Simulation summary

crystal & space group & system & theory & result \\
\hline
KTlO & C2/m & -0.8% uniaxial strain along [100] & HSE06 & longest distance from O to its first shell of neighbours 2.761 Å \\
NaAs₃O₄I₂ & Amm2 & - & HSE06 & longest distance from O to its first shell of neighbours 2.075 Å \\
aluminium arsenate & C222₁ & -3% biaxial strain in the (001) plane & HSE06 & longest distance from O to its first shell of neighbours 1.747 Å \\
C29H23OP & Cc & at 2 GPa & rVV10 & longest distance from O to its first shell of neighbours 1.513 Å; change in volume -9.987 % \\
C₂₂H₁₂N₂O₂S & P-1 & - & rVV10 & longest distance from O to its first shell of neighbours 1.458 Å \\
strontium pyroniobate & Cmc2₁ & -2.4% uniaxial strain along [001] & r²SCAN & longest distance from O to its first shell of neighbours 2.192 Å; mean transverse strain 0.678 % \\
SrCu₂O₃ & Pmmn & - & PBEsol & longest distance from O to its first shell of neighbours 1.962 Å \\
K₂ZrTiO₆ & Cm & +1.6% uniaxial strain along [100] & HSE06 & longest distance from O to its first shell of neighbours 2.142 Å; mean transverse strain -0.430 % \\